Simulation summary

[ωB97M-V/SMD//B3LYP-D4 with 12 explicit outer waters] aqueous-phase complex formation equilibrium [Au(H2O)4]³⁺ + NO3⁻ ⇄ [Au(NO3)(H2O)3]²⁺ + H2O, ligand, in any protonation state: nitrate (remark: this method missed its lab check; the method's mean absolute error on like measurements is 1.8 log units): log10 of the binding constant at 25 °C = 0.6, standard Gibbs energy of reaction at 25 °C = -3.7 kJ/mol
[r²SCAN+rVV10] NiSi(010) (clean surface, Pnma indexing, b = shortest axis), Mo atom (bonded to 5 Cl, and to 2 Si of the surface) of intact adsorbed MoCl5, coverage 0.89 per nm² (remark: the thin slab distorts; the surface is metastable, as it has a lower form; partly dissociated, with a bond stretched by over 18%; at best metastable, as a reacted form is lower): shortest bond length Mo-Cl = 2.30 Å, longest bond length Mo-Cl = 2.66 Å, shortest bond length Mo-Si (to the surface) = 2.54 Å, longest bond length Mo-Si (to the surface) = 2.90 Å, height above the adsorbate-free surface's top heavy atom = 1.9 Å
[r²SCAN+rVV10 + harmonic transition-state theory] vacant S site near the amorphous Al2O3/monolayer MoS2 interface, 1.5 Å into the monolayer MoS2 from interface 1, total charge +1, reaction: H in the S vacancy → the vacancy + H on a nearby anion (remark: one path at one site in one model; only H's modes are counted; no tunnelling; not checked against measurements): kinetic isotope effect on the forward rate, hydrogen over deuterium (at 125 °C) = 1.0, kinetic isotope effect on the forward rate, hydrogen over deuterium (at 400 °C) = 1.2, kinetic isotope effect on the reverse rate, hydrogen over deuterium (at 125 °C) = 3.4, kinetic isotope effect on the reverse rate, hydrogen over deuterium (at 400 °C) = 2.2
[PBE0-D3(BJ) on r²SCAN+rVV10 geometries] porous low-k organosilicate glass (SiCOH) with two methyl groups per three Si atoms (simulated as Si27C18O45H54), one Ar atom, at one cell's lowest site, centred 2.85 Å from the nearest atom of the undisturbed glass, closest contact Ar to H 2.89 Å (remark: not checked against measurements; the glass is a bond-switching model): solution energy (from the free gas, negative if bound) = -0.16 eV
[r²SCAN on r²SCAN+rVV10 geometries] bare Si(100), with buckled dimers (p(2×2)), O atom (bonded to H and O, and to Si of the surface) of intact adsorbed H2O2, coverage 0.85 per nm² (remark: at best metastable, as a reacted form is lower; less sure, as electrons probably drifted into a level that the hole pulls down): Bader charge of O (with the core hole, counting its charge) = -0.67 e, adsorbate's gain of Bader electrons with the core hole (which overstates the charge transfer) = 0.62
[DFT-r2SCAN] titanium disilicide (Fddd), N bound to the Ti vacancy, N next to 2 Si: shortest N-Si distance = 1.72 Å, distance of N from the nearest ideal Ti site (a vacated one) = 1.41 Å
[rev-vdW-DF2] Rh(cod) adsorbed on Rh(211), cod: 1,5-cyclooctadiene: shortest bond from adsorbate Rh to surface Rh = 2.61 Å, longest Rh-C bond length within the adsorbate = 2.19 Å, longest C-C bond length within the adsorbate = 1.54 Å
[ωB97M-V/SMD//B3LYP-D4 with 12 explicit outer waters] [Ni(CH3S)(H2O)5]⁺(aq), octahedral, triplet, ligand bound by 1 thiol S; ligand, in any protonation state: methanethiolate: total intrinsic atomic orbital charge on the outer waters = 0.25 e
[DFT-r2SCAN] ordered Hf0.5Zr0.5O2 (Pc), F_O–F_O, polar orthorhombic phase, Hf and Zr in alternate (001) planes, charge -2, on the O site with 2 Zr at 2.04 to 2.16 Å and 1 Hf at 2.13 Å and the O site with 2 Zr at 2.03 to 2.16 Å and 1 Hf at 2.13 Å (remark: such values missed their lab check, which had only other elements): initial-state Hf 4f binding-energy shift from the perfect crystal (one atom 4.4 Å from the defect's centre) = -0.89 eV, initial-state Zr 3d binding-energy shift from the perfect crystal (one atom 4.9 Å from the defect's centre) = -0.38 eV
[DFT-PBEsol] B-doped Σ13 (510)[001] symmetric tilt grain boundary of bcc Mo, 1.32 solute atoms per nm² (remark: the same calculation in r2SCAN missed its lab check): segregation energy from its most stable site in bulk Mo (negative if bound) (most stable site) = -3.95 eV
[PBEsol + harmonic transition-state theory on rescaled r²SCAN geometries and vibrations] CuAl2 (I4/mcm), He migration by the interstitial mechanism, in the fastest direction, along [001], under 1 bar of He, as if the solution stayed dilute and no compound formed (remark: not checked against measurements): log10 of the permeability in atoms/(m s) (100 °C) = -23.3, log10 of the permeability in atoms/(m s) (400 °C) = -5.7, log10 of the permeability in atoms/(m s) (800 °C) = 2.5
[DFT-PBEsol] hydroxylated α-Al2O3(0001), with 15.3 bridging OH per nm², band of the antisymmetric Si-Cl stretch of Cl bonded to Si (mixed with the skeletal bend at Si bonded to three Cl and O; 2 modes per cell) at the reacting site after the step O-H* + SiCl4 → O-SiCl3* + HCl, 1.4 nm² cell (remark: such values missed their lab check in r2SCAN+rVV10; the product may have lower forms; less sure, as it couples to atoms that were held): harmonic wavenumber (intensity-weighted mean) = 527 cm-1
[r²SCAN ΔSCF on r²SCAN+rVV10 geometries] amorphous InGaZnO4 with 6.9 OH per nm², surface O atom (bonded to Mo of the adsorbate; 1.9 Å above the adsorbate-free surface's top heavy atom) beside reacted MoF6 (turned into F6MoO (with O from the slab, on In and Zn)), coverage 0.86 per nm² (remark: its lab check passed, but had no case like this; one small patch, and a learned potential made the glass; the surface is metastable, as it has a lower form; other products may be lower): initial-state part of the O 1s shift (relative to the substrate's own line) = 2.20 eV
[r²SCAN+rVV10] dehydrated a-SiO2 surface carrying free OH groups (1.4 per nm²) alongside strained, exposed Si atoms, Ta atom (in C8H24N4Ta; bonded to 4 N, and to O of the surface) of reacted Ta(NMe2)5 (split into C8H24N4Ta (on O) and C2H6N (on Si)), coverage 0.69 per nm² (remark: one small patch, and a learned potential made the glass; the surface is metastable, as it has a lower form; other products may be lower): shortest bond length Ta-N = 1.95 Å, longest bond length Ta-N = 2.04 Å, bond length Ta-O (to the surface) = 2.04 Å, height above the adsorbate-free surface's top heavy atom = 1.2 Å
[DD-PBE0] F on O's site in amorphous In-Zn oxide (In:Zn = 1:5), at an O site originally bonded to Zn at 2.00 Å, Zn at 2.11 Å, In at 2.15 Å, In at 2.21 Å (remark: a learned potential made the glass; not checked against measurements; one site in one model): reaction energy of filling the O vacancy (negative if favourable) (from ½F2, charge 0 when empty and +1 when filled, Fermi level at the conduction band minimum) = -4.33 eV, reaction energy of filling the O vacancy (negative if favourable) (from ½F2, charge +2 when empty and +1 when filled, Fermi level at the conduction band minimum) = -4.56 eV
[r²SCAN + Boltzmann transport with a constant relaxation time] delta-NbNi3, r2SCAN structure, axes a < c < b (remark: this method missed its lab check on Hall coefficients for a constant mean free path; a component's sign depends on the scattering that is assumed; so anisotropic that a polycrystal's value can lie far from the mean): ordinary weak-field Hall coefficient at 295 K (negative if electron-like) (field along a) = 7.72 ×10⁻¹⁰ m³/C, ordinary weak-field Hall coefficient at 295 K (negative if electron-like) (field along b) = 5.05 ×10⁻¹⁰ m³/C, ordinary weak-field Hall coefficient at 295 K (negative if electron-like) (field along c) = 2.53 ×10⁻¹⁰ m³/C, ordinary weak-field Hall coefficient at 295 K (negative if electron-like) (averaged over directions) = 5.10 ×10⁻¹⁰ m³/C